Computed values

Sc2AlO (P63/mmc) by DFT-LDA → formation energy -1.9 eV per atom
CuH₄Sr (I4/mcm) by HSE → formation energy 0.0 eV per atom
N₆TaW₅ (P3m1) by PET-OMat-S (machine-learned potential) → formation energy -0.2 eV per atom
C₂Ta₂Ti (Immm) by r²SCAN → formation energy -0.8 eV per atom
C₂TaZr (P4mm) by BEEF-vdW → formation energy -0.8 eV per atom
Co₂NbTi (Fm-3m) by optB88-vdW → formation energy -0.2 eV per atom
Li2BeGeSe4 (I-4) by WC (remark: doubtful: it includes the strain energy of another functional's geometry) → formation energy -0.8 eV per atom
Hg₂SnTe₄Zn (R3m) by rev-vdW-DF2 (remark: doubtful: it includes the strain energy of another functional's geometry) → formation energy -0.1 eV per atom
CaLa₂OPt (P4/mmm) by GGA-PBEsol → formation energy -1.5 eV per atom
CrTiV₂ (P4/mmm) by GGA-PBEsol → formation energy 0.0 eV per atom
Al₅In₂Sb₇ (I-4m2) by rMS-RPBEl (remark: doubtful: it includes the strain energy of another functional's geometry) → formation energy -0.1 eV per atom
BiCd₂P₃Si₂ (C2) by r²SCAN → formation energy -0.1 eV per atom
Lu₅O₁₂TlW (P1) by GGA-PBEsol → formation energy -3.0 eV per atom
Ti3S4Te2 (P-3m1) by HSE (remark: doubtful: it includes the strain energy of another functional's geometry) → formation energy -1.2 eV per atom
HfIn₃Zr₂ (P4/mmm) by DFT-LDA → formation energy -0.4 eV per atom
AlGa₃Se₈ (P1) by r²SCAN+D3(BJ) → formation energy -0.6 eV per atom
GaN₃Zr₄ (Pm-3m) by GGA-PBEsol → formation energy -1.1 eV per atom
Mg₅O₆V (C2/m) by HSE → formation energy -2.7 eV per atom
CoRh₅ (P4/mmm) by GGA-PBEsol → formation energy 0.0 eV per atom
KPZn (P-6m2) by r²SCAN → formation energy -0.6 eV per atom
AsMg₅P₇ (Cm) by r²SCAN → formation energy -0.5 eV per atom
CHfSZr (P-6m2) by HSE → formation energy -1.5 eV per atom
Ge₃Ti₂Zn (Amm2) by GGA-PBEsol → formation energy -0.5 eV per atom
Br₅Cd₄Cl₃ (Pm) by r²SCAN+D3(BJ) → formation energy -1.3 eV per atom
LiHgSBr (P3m1) by PET-OMat-S (machine-learned potential) → formation energy -0.9 eV per atom
AlBiO₄ (P3₁21) by HSE (remark: doubtful: it includes the strain energy of another functional's geometry) → formation energy -1.5 eV per atom
RuNiRh (I4mm) by rev-vdW-DF2 → formation energy 0.1 eV per atom
Al₃AsPSb (C222) by r²SCAN → formation energy -0.5 eV per atom
MoNNb (P4/nmm) by MS-B86bl → formation energy -0.7 eV per atom
V4As2CN (P-3m1) by HSE → formation energy -0.7 eV per atom
LiKSTe4 (I-4) by GGA-PBEsol (remark: doubtful: it relaxed to a cell whose proportions differ from the given one's by over 8%) → formation energy -0.1 eV per atom
AgPdAu6 (I4/mmm) by PET-MAD-S 1.6 (machine-learned potential) → formation energy 0.0 eV per atom